clean GaAs(110) surface, etch step ClF3(g) → ClF (on 1 As) + 2 F (each on 1 Ga) (ClF3 breaking its Cl-F bond), cell area 1.35 nm² | HSE06-D3(BJ)//r2SCAN+rVV10 (remark: a lower product lies off this path; its k-points omit Γ, so the gap may be too wide) | computed thin-slab energy gap with the products still on the surface, taking surface states into account: 0.80 eV
GaN(10-10) facet whose top Ga atoms each carry one NH2 and whose top N atoms each carry one H, etch step *Ga + *NH2 + HCl(g) → *Ga-Cl + NH3(g) (HCl turning NH2 into NH3), cell area 0.99 nm² | HSE06-D3(BJ)//r2SCAN+rVV10 | computed energy gap Eg of the thin slab with its surface states prior to the reaction: 3.57 eV | slab HOMO energy vs. vacuum before the reaction step: -5.73 eV | lowest unoccupied orbital energy of the initial slab on the absolute vacuum scale: -2.15 eV | computed thin-slab band gap including surface states after the reaction step and removal of any gaseous product: 3.58 eV | E_HOMO of the reacted slab (E_vac = 0, any gas product removed): -6.15 eV | E_LUMO of the reacted slab (E_vac = 0, any gas product removed): -2.57 eV
hydroxylated α-Al2O3(0001) (15.3 bridging OH nm⁻²), reaction O-H* + AlMe2Cl → O-AlMe2* + HCl (first ligand exchange), cell area 1.37 nm² | HSE06-D3(BJ)//r2SCAN+rVV10 | computed initial band gap Eg of the thin slab with its surface states: 5.65 eV | slab HOMO energy vs. vacuum before reaction: -6.33 eV | position of the initial slab's lowest empty electronic state relative to E_vac: -0.68 eV | computed thin-slab band gap including surface states after the reaction and removal of any gaseous product: 4.92 eV | post-reaction HOMO level of the slab relative to E_vac (any gaseous by-product removed): -6.10 eV | post-reaction slab LUMO (vs. vacuum, any volatile product removed): -1.19 eV
α-cristobalite SiO2(101) at a hydroxyl coverage of 4.9 nm⁻² (one OH per silanol Si), reaction OH* + EtOH → OEt* + H2O (surface group's replacement), cell area 1.63 nm² | HSE06-D3(BJ)//r2SCAN+rVV10 | computed initial band gap Eg of the thin slab with its surface states: 7.75 eV | slab HOMO energy vs. vacuum before reaction: -9.19 eV | position of the initial slab's lowest empty electronic state relative to E_vac: -1.44 eV | computed band gap of the thin slab at the transition state (surface states included): 7.42 eV | computed thin-slab band gap including surface states after the reaction and removal of any gaseous product: 7.27 eV | post-reaction HOMO level of the slab relative to E_vac (any gaseous by-product removed): -8.44 eV
H-saturated Si(100)-2×1 (two H per dimer, one on each Si), reaction Si-H* + AlH3(NMe3) → Si-AlH2(NMe3)* + H2 (ligand exchange on a hydrogen-ended surface), cell area 1.18 nm² | HSE06-D3(BJ)//r2SCAN+rVV10 (remark: its k-points omit Γ, so the gap may be too wide) | computed initial band gap Eg of the thin slab with its surface states: 2.12 eV | slab HOMO energy vs. vacuum before reaction: -5.50 eV | position of the initial slab's lowest empty electronic state relative to E_vac: -3.38 eV | computed band gap of the thin slab at the transition state (surface states included): 2.12 eV | computed thin-slab band gap including surface states after the reaction and removal of any gaseous product: 2.12 eV | post-reaction HOMO level of the slab relative to E_vac (any gaseous by-product removed): -4.53 eV
clean AlN(10-10), reaction B(C2H5)3(g) → B(C2H5)2* + C2H5* (dissociative adsorption; B(C2H5)2 goes to the N atom and C2H5 to the Al atom) at two top atoms that face each other across a trough (bare Al and bare N), 1.23 nm² cell | HSE06-D3(BJ)//r2SCAN+rVV10 (remark: its k-points omit Γ, so the gap may be too wide) | computed initial band gap Eg of the thin slab with its surface states: 4.17 eV | slab HOMO energy vs. vacuum before reaction: -6.33 eV | position of the initial slab's lowest empty electronic state relative to E_vac: -2.16 eV | computed band gap of the thin slab at the transition state (surface states included): 3.79 eV | computed E_LUMO − E_HOMO of the thin slab with the products on the surface (surface states counted): 3.64 eV
hydroxylated β-Ga2O3(010), with 5.8 terminal OH and 5.8 bridging OH per nm², etch step *Ga + *OH + HF(g) + H2O(g) → *Ga-F + H2O(g) + H2O(g) (HF turning OH into H2O, with H2O as the proton's relay), 1.37 nm² cell | HSE06-D3(BJ)//r2SCAN+rVV10 | computed energy gap Eg of the thin slab with its surface states prior to the reaction: 4.62 eV | slab HOMO energy vs. vacuum before the reaction step: -7.80 eV | lowest unoccupied orbital energy of the initial slab on the absolute vacuum scale: -3.18 eV | computed thin-slab band gap including surface states after the reaction step and removal of any gaseous product: 4.53 eV | E_HOMO of the reacted slab (E_vac = 0, any gas product removed): -8.06 eV | E_LUMO of the reacted slab (E_vac = 0, any gas product removed): -3.53 eV
hydroxylated monoclinic ZrO2(001) with 7.5 bridging OH per nm², etch step *Zr + *OH + HF(g) + HF(g) → *Zr-F + HF(g) + H2O(g) (HF turning OH into H2O, with a second HF as the proton's relay), cell area 1.07 nm² | r2SCAN+rVV10 | computed energy gap Eg of the thin slab with its surface states prior to the reaction: 4.39 eV | computed thin-slab band gap including surface states after the reaction step and removal of any gaseous product: 4.31 eV
Ge(111) surface with each topmost Ge atom bonded to one H atom, etch step F2(g) → F (on a further Ge) + F (on a further Ge), with the surface's Ge-H parted, and Ge-H and H-F formed (the first reaction of F2 near the Ge-Ge back bond of (*Ge)GeF3; once the site has reacted with 2 HF), cell area 1.25 nm² | HSE06-D3(BJ)//r2SCAN+rVV10 (remark: its k-points omit Γ, so the gap may be too wide) | computed energy gap Eg of the thin slab with its surface states prior to the reaction: 1.85 eV | slab HOMO energy vs. vacuum before the reaction step: -5.63 eV | lowest unoccupied orbital energy of the initial slab on the absolute vacuum scale: -3.78 eV | computed thin-slab energy gap with the products still on the surface, taking surface states into account: 1.36 eV
Si0.5Ge0.5(100)-(2×1), with one Cl on each dimer atom, etch step (*Ge)(*Si)GeCl2 + H(g) → (*Ge)GeHCl2 + *Si• (H• breaking the Ge-Si back bond, from the Ge side; once the site has reacted with 1 Cl2), at a site with one Ge that starts bonded to Cl at 2.18, Cl at 2.27, Si at 2.44 and Ge at 2.52 Å, whose 2.44 Å bond breaks, 1.22 nm² cell | HSE06-D3(BJ)//r2SCAN+rVV10 (remark: includes the strain of a crowded layer; its k-points omit Γ, so the gap may be too wide; one random arrangement of the alloy) | computed energy gap Eg of the thin slab with its surface states prior to the reaction: 1.84 eV | slab HOMO energy vs. vacuum before the reaction step: -6.55 eV | lowest unoccupied orbital energy of the initial slab on the absolute vacuum scale: -4.70 eV | computed thin-slab band gap including surface states at the transition state: 1.80 eV | computed thin-slab energy gap with the products still on the surface, taking surface states into account: 1.16 eV
bare GaP(110), etch step *PH2 + *PH → *P + PH3(g) (PH3 forming from PH2 and a neighbouring PH; once the site has reacted with 3 HCl), 1.25 nm² cell | HSE06-D3(BJ)//r2SCAN+rVV10 (remark: its k-points omit Γ, so the gap may be too wide; the initial surface may have a lower form) | computed energy gap Eg of the thin slab with its surface states prior to the reaction: 2.27 eV | slab HOMO energy vs. vacuum before the reaction step: -6.62 eV | lowest unoccupied orbital energy of the initial slab on the absolute vacuum scale: -4.35 eV
4H-SiC(11-20) passivated with hydrogen except at the sites involved, reaction AlCl3(g) → AlCl2* + Cl* (dissociative adsorption; AlCl2 goes to the C atom and Cl to the Si atom) at two bonded surface atoms (bare Si and bare C), cell area 1.07 nm² | HSE06-D3(BJ)//r2SCAN+rVV10 (remark: its k-points omit Γ, so the gap may be too wide) | computed initial band gap Eg of the thin slab with its surface states: 2.69 eV | slab HOMO energy vs. vacuum before reaction: -5.43 eV | position of the initial slab's lowest empty electronic state relative to E_vac: -2.74 eV | computed E_LUMO − E_HOMO of the thin slab with the products on the surface (surface states counted): 4.47 eV